crystal, symmetry, system, functional, remark, result
YRh3Cu2, P6/mmm, "La substituting for Y, 1 in 6", r²SCAN, -, electronic DOS in a window of about ±0.4 eV centered on the Fermi energy 0.887 states/eV per atom
monoclinic Al5GaP4Sb2, Cm, -, PBEsol, -, volume 23.1 Å³ per atom
orthorhombic In2S3, Pbam, "two-dimensional crystal, 1 layer thick", r2SCAN+D3(BJ), -, cleavage energy 0.35 J/m^2
Hf3P4Ti, -, "(11-20) thin film, ca. 7 Å thick", HSEsol, -, work function 4.10 eV
L12 AgCu3, -, -, r²SCAN, -, volume 13.0 Å³ per atom
namansilite (MnNaO6Si2), -, "(1 1 0) facet, slab thickness = 12.6 Å", r²SCAN, -, surface energy γ 0.82 J/m^2
orthorhombic AgInSr6, Fmmm, -, MACE-MPA-0 (machine-learned potential), -, volume 43.5 Å³ per atom
orthorhombic Cd3S2Se2Zn, Cmm2, "As_Se, 1-in-8 replacement", PBEsol, -, calculated largest gap near EF 0.582 eV; calculated occupied-unoccupied gap 0.000 eV
monoclinic Mo2NbS10Ta2, Cm, "two-dimensional crystal, 1 layer thick", r²SCAN, doubtful: it includes the strain energy of another functional's geometry, formation energy per atom -1.12 eV/atom
tetragonal Cd2GeSe4, I-42m, "(1 0 1) facet, slab thickness = 21.0 Å", HSE06, -, calculated lowest direct band-gap energy E_dir 2.454 eV
tetragonal Ca2CoN2Ni, P4_2/mnm, "C_N, 1-in-8 replacement", r²SCAN, -, substitution energy 1.99 eV
monoclinic Al2Ir2NiZnZr3, Cm, "Ti_Zr (site 1 of 2), 1-in-9 replacement", MS-B86bl, doubtful: it includes the strain energy of another functional's geometry, substitution energy 0.41 eV
rhombohedral Co4Pd, R-3m, -, optPBE-vdW, doubtful: it includes the strain energy of another functional's geometry, formation energy per atom 0.10 eV/atom
orthorhombic O4PdSr2, Pbam, -, r²SCAN, -, formation energy per atom -1.99 eV/atom
monoclinic AgAs2CsSi, C2/m, -, LDA, -, calculated largest gap near EF 0.583 eV; calculated occupied-unoccupied gap 0.583 eV
Au2Ni4Si7, -, "(001) thin film, ca. 8 Å thick", LDA, -, work function 5.22 eV